Simulation summary

Q: What does r²SCAN give for Hf2Ti4N3S3 (space group C2/c)?
A: The Fermi-level density of states is 0.42 per eV per atom.

Q: What does r²SCAN give for the Y-Zr-Rh compound Y2Zr3Rh2 (space group C2/m, #12)?
A: The Fermi-level density of states is 0.95 per eV per atom.

Q: What does r²SCAN give for Ta5NbMo6 (space group Immm)?
A: The Fermi-level density of states is 0.58 per eV per atom.

Q: What does r²SCAN give for the Mn-Ni-Zn compound MnNiZn2 (space group Fm-3m, #225)?
A: The Fermi-level density of states is 0.36 per eV per atom.

Q: What does r²SCAN give for nickel aluminum silicide (Ni6AlSi) (space group P4/mmm, #123)?
A: The Fermi-level density of states is 0.63 per eV per atom.

Task: estimate the r²SCAN result for the Pt-Au-Ga-Sn compound PtAu2Ga2Sn2 (space group C2/m, #12).
Answer: Fermi-level density of states 0.36 per eV per atom

Q: What does r²SCAN give for the Pr-Ni-Sn compound PrNi2Sn2 (space group I4/mmm, #139)?
A: The Fermi-level density of states is 0.68 per eV per atom.

Q: What does r²SCAN give for VCr2Si (space group P42/mmc)?
A: The Fermi-level density of states is 0.61 per eV per atom.

Task: estimate the r²SCAN result for the Ti-Cu-Zn compound TiCu3Zn9 (space group C2/m, #12).
Answer: Fermi-level density of states 0.35 per eV per atom

Q: What does r²SCAN give for the Ti-V-W compound Ti2V3W2 (space group R-3m, #166)?
A: The Fermi-level density of states is 0.92 per eV per atom.

Q: What does r²SCAN give for TbMg (space group Pm-3m)?
A: The Fermi-level density of states is 1.31 per eV per atom.

Q: What does r²SCAN give for B2 RuAl?
A: The Fermi-level density of states is 0.77 per eV per atom.

Task: estimate the r²SCAN result for CaPtGe2Si (space group I4mm, #107).
Answer: Fermi-level density of states 0.30 per eV per atom

Q: What does r²SCAN give for manganese iron germanide (MnFe2Ge3) (space group Cmmm, #65)?
A: The Fermi-level density of states is 0.43 per eV per atom.

Task: estimate the r²SCAN result for CaCuAl4 (space group Cmcm).
Answer: Fermi-level density of states 0.24 per eV per atom

Q: What does r²SCAN give for the Cu-Zn compound CuZn5 (space group Amm2, #38)?
A: The Fermi-level density of states is 0.18 per eV per atom.

Task: estimate the r²SCAN result for NbVGe4 (space group C2/m).
Answer: Fermi-level density of states 0.35 per eV per atom

Task: estimate the r²SCAN result for lanthanum ruthenium boride (LaRu2B6) (space group Immm, #71).
Answer: Fermi-level density of states 0.33 per eV per atom

Q: What does r²SCAN give for ordered Ta0.5Nb0.5Ni7 (space group P4/mmm, #123)?
A: The Fermi-level density of states is 0.75 per eV per atom.

Task: estimate the r²SCAN result for SrMg3Ag9 (space group C2/m).
Answer: Fermi-level density of states 0.32 per eV per atom

Task: estimate the r²SCAN result for lanthanum nickel copper antimonide (La2Ni4CuSb3) (space group P-4m2, #115).
Answer: Fermi-level density of states 0.46 per eV per atom

Task: estimate the r²SCAN result for strontium palladium phosphide (Sr3Pd2P4) (space group C2/m, #12).
Answer: Fermi-level density of states 0.35 per eV per atom

Q: What does r²SCAN give for the W-Mn compound W7Mn (space group R-3m, #166)?
A: The Fermi-level density of states is 0.48 per eV per atom.

Task: estimate the r²SCAN result for the Ca-Rh-Au compound Ca5Rh2Au (space group I4/mcm, #140).
Answer: Fermi-level density of states 0.51 per eV per atom